DFT results

(11-20) PtCuAl4 surface [R-3m], 8.2 Å film
functional: DFT (r2SCAN)
E_surf: 1.48 J/m²

(0001) hcp Ru surface [P6_3/mmc], 17.2 Å film
functional: DFT-PBEsol
remark: doubtful: it includes the strain energy of another functional's geometry
E_surf: 3.06 J/m²

(11-20) Sc2OSeTe surface [R3m], 3.7 Å film
functional: DFT-PBEsol
E_surf: 0.54 J/m²

(100) D022 NbAl3 surface, 7.6 Å film
functional: DFT-PBE
remark: doubtful: it includes the strain energy of another functional's geometry
E_surf: 2.10 J/m²

(010) In2Te2S surface [Cm], 6.4 Å film
functional: DFT-PBE
E_surf: 0.25 J/m²

Y4InN5 [Immm], (010) surface, 7.3 Å film
functional: PET-OMat-S (machine-learned potential)
E_surf: 0.91 J/m²

(11-20) LiCdSn surface [P6_3/mmc], 9.6 Å film
functional: DFT-PBE
remark: doubtful: it includes the strain energy of another functional's geometry
E_surf: 0.33 J/m²

(001) rock-salt RbF surface [Fm-3m], 11.5 Å film
functional: SevenNet-l3i5 (machine-learned potential)
E_surf: 0.16 J/m²

(100) Ga5NP3As surface [Imm2], 3.8 Å film
functional: DFT (LDA)
remark: doubtful: it includes the strain energy of another functional's geometry
E_surf: 0.73 J/m²

(101) AgAu surface [P4/mmm], 7.0 Å film
functional: PET-OMAD-S (machine-learned potential)
E_surf: 1.00 J/m²

(110) cubic AlAs surface, 6.1 Å film
functional: vdW-DF-C09
remark: doubtful: it includes the strain energy of another functional's geometry
E_surf: 1.03 J/m²

bcc Fe [Im-3m], (001) surface, 9.8 Å film
functional: MEAM (force field)
E_surf: 2.51 J/m²
measured: Fe (Im-3m): mean surface energy = 2.1 J/m² (generally measured just below the melting point)

(111) L12 MnPt3 surface [Pm-3m], 9.1 Å film
functional: DFT-PBE
E_surf: 1.64 J/m²

InGaAsSb [Pmm2], (010) surface, 19.8 Å film
functional: DFT-PBE
E_surf: 0.38 J/m²

Pb2O3 [Cmcm], (010) surface, 22.2 Å film
functional: MACE-MPA-0 (machine-learned potential)
E_surf: 0.28 J/m²

(001) rock-salt ZnO surface, 10.7 Å film
functional: rSCAN
remark: doubtful: it includes the strain energy of another functional's geometry
E_surf: 0.86 J/m²

rock-salt YN [Fm-3m], (110) surface, 8.7 Å film
functional: SevenNet-0 (machine-learned potential)
E_surf: 1.96 J/m²

(110) ordered InP0.5As0.5 surface [I-42d], 4.3 Å film
functional: PET-OMat-S+D3(BJ) (machine-learned potential)
E_surf: 0.62 J/m²

(100) In2AlNAs2 surface [Imm2], 3.8 Å film
functional: DFT-PBE
E_surf: 0.34 J/m²

(10-10) W2Mo surface [P-3m1], 15.4 Å film
functional: DFT-PBE
remark: doubtful: it includes the strain energy of another functional's geometry
E_surf: 3.56 J/m²

(001) WPdSi surface [Pnma], 7.5 Å film
functional: DFT-PBE
E_surf: 1.72 J/m²

(0001) rhombohedral Sb surface, 7.4 Å film
functional: DFT (LDA)
remark: doubtful: it includes the strain energy of another functional's geometry
E_surf: 0.33 J/m²

(010) KCNS surface [Pbcm], 9.9 Å film
functional: DFT (r2SCAN)
E_surf: 0.21 J/m²

(100) MoPtNi surface [Imm2], 4.0 Å film
functional: DFT (r2SCAN)
remark: doubtful: it includes the strain energy of another functional's geometry
E_surf: 2.55 J/m²

(10-10) MgCaO2 surface [R-3m], 5.5 Å film
functional: PBE+D3(BJ)
remark: doubtful: it includes the strain energy of another functional's geometry
E_surf: 2.20 J/m²

(110) NaCl-type BaSe surface, 4.7 Å film
functional: SevenNet-l3i5 (machine-learned potential)
E_surf: 0.42 J/m²

(11-20) ordered Cs0.5Rb0.5I surface [R-3m], 8.1 Å film
functional: revPBE
remark: doubtful: it includes the strain energy of another functional's geometry
E_surf: 0.16 J/m²

(001) K2MgH2F2 surface [I4/mmm], 19.9 Å film
functional: SevenNet-l3i5 (machine-learned potential)
E_surf: 0.13 J/m²

(110) 3C-AlN surface, 18.6 Å film
functional: PET-OMat-S (machine-learned potential)
E_surf: 2.28 J/m²

(11-20) CdZnSSe surface [R3m], 8.0 Å film
functional: DFT (r2SCAN)
E_surf: 0.30 J/m²

Heusler MnNi2Sn [Fm-3m], (110) surface, 6.3 Å film
functional: PET-OMat-S (machine-learned potential)
E_surf: 1.29 J/m²

(111) Zr3Cd surface [Pm-3m], 10.1 Å film
functional: LDA (VWN)
remark: doubtful: it includes the strain energy of another functional's geometry
E_surf: 1.78 J/m²